First-principles data

low-density a-InGaZnO4 (ρ = 5.53 g/cm³), O atom (bonded to 2 In and 1 Zn at 1.96 to 2.12 Å), quenched structure 8, no defects | r²SCAN with semicore states (remark: such values missed their lab check; a learned potential made the glass) | ¹⁷O QCC (C_Q): -3.81 MHz